Calculated properties

LaCoGe2 (Cmcm, orthorhombic), (110) surface plane | r²SCAN | surface energy: 1.17 J/m2
Zr7Ga4C5 (P-3m1, trigonal), (0001) surface plane | r²SCAN | surface energy: 1.26 J/m2
Mg3Zn12SnSe16 (I-43m, cubic) | r²SCANh | theoretical band gap: 1.27 eV
La3Ni2RuAl3 (P-62m, hexagonal) | r²SCAN | bulk modulus: 77 GPa
Sc2Hf4Ta2C7 (R-3m, rhombohedral) | r²SCAN | bulk modulus: 199 GPa
FeNi5Ga2 (P4/mmm, tetragonal) | r²SCAN | shear modulus: 88 GPa | Young's modulus: 228 GPa
Mg4Te3S (Pmm2), (100) surface | r²SCAN+rVV10 | surface energy: 0.49 J/m2
TiBeC (P63/mmc, hexagonal) | r²SCAN | volume: 8.6 Å³/atom
SrCuZnGaS4 (Cc, monoclinic) | r²SCAN | energy of formation: -1.17 eV/atom
Ti6ON5 (C2/m, monoclinic) | r²SCAN | density: 5.41 g/cm³ | energy above competing phases: 3 meV/atom | cohesive energy: 6.65 eV/atom | states at Fermi level: 0.49 per eV per atom
LiCuZnSiS4 (P-421m, tetragonal) | HSE06 | energy of formation: -0.52 eV/atom
Dy2ScSi2 (P4/mbm) | r²SCAN | energy of formation: -0.84 eV/atom
Ag2MnTeO6 (P-31c, trigonal), (0001) surface plane, slab: large | the study of adsorption in HSE06+D4 (starting from r²SCAN's structures) | adsorption energy of H2O by HSE06+D4: -0.64 eV
Sc15Pd4Al5 (R3m) | r²SCAN | density: 4.13 g/cm³ | energy above competing phases: 26 meV/atom | cohesive energy: 4.47 eV/atom | states at Fermi level: 0.86 per eV per atom
CsY2Au6 (P6/mmm, hexagonal) | r²SCAN | bulk modulus: 53 GPa
LaSc2AlN4 (Cmcm, orthorhombic) | r²SCAN+rVV10 | energy of formation: -1.86 eV/atom
SrCa2F6 (P-6, hexagonal) | r²SCAN+rVV10 | shear modulus: 48 GPa | Young's modulus: 124 GPa
NiIrGe2 (P21, monoclinic), (102) surface plane, no spin | r²SCAN+rVV10 | work function: 4.82 eV
Ba2Gd2Co6B6Br (P4/nmm, tetragonal) | r²SCAN | elongation of the equilibrium shape: 1 | share of the equilibrium shape on its main form of face: 96 %
BeWO4N2 (P63mc, hexagonal) | HSE06 | theoretical least direct gap: 6.36 eV | theoretical band gap with spin-orbit coupling: 6.30 eV
KSnCl3 (potassium trichlorostannate) (P212121, orthorhombic) | r²SCAN+rVV10 | volume: 29.1 Å³/atom
NiPd3Au2Al3 (I4mm) | r²SCAN | net moment: 0.00 μB/atom
ScCo2P2 (I4/mmm, tetragonal) | r²SCAN | energy of formation: -0.98 eV/atom
Hg2SnS4 (I-4, tetragonal), (001) surface plane | r²SCAN+rVV10 (remark: may be polar) | surface energy: 0.83 J/m2
ZrTaCo4 (F-43m, cubic), (331) surface plane | r²SCAN | surface energy: 2.57 J/m2
ScAlSeS2 (Cmc21, orthorhombic) | HSE06 | volume: 24.9 Å³/atom
Sc6As5Se (R3m), (01-18) surface | r²SCAN (remark: on the ScAs side of (01−18), N next to Sc, H to As) | energy of NH3's fragments side by side in r2SCAN: -1.82 eV
rutile tin dioxide (P42/mnm, tetragonal), H in an interstitial position (H_i) | a hydrogen-like model (on r²SCAN+rVV10's band mass) (remark: a hydrogen-like estimate) | interstitial hydrogen's donor level below the conduction-band bottom, by DD-RSH-CAM: 0.03 eV | defect's deepest level by DD-RSH-CAM, from the nearer band edge: 0.03 eV
CsLaZnTe3 (Cmcm, orthorhombic) | r²SCAN | net moment: 0.00 μB/atom
DyPaO4 (I41/amd, tetragonal) | HSE06 (remark: 4f levels left out) | theoretical least direct gap: 4.68 eV
Sr2PtO4 (Pbca, orthorhombic) | r²SCAN | theoretical band gap: 0.95 eV
Rh5Bi8 (C2/m) | r²SCAN+rVV10 | density: 11.66 g/cm³ | energy above competing phases: 42 meV/atom | cohesive energy: 3.99 eV/atom | states at Fermi level: 0.40 per eV per atom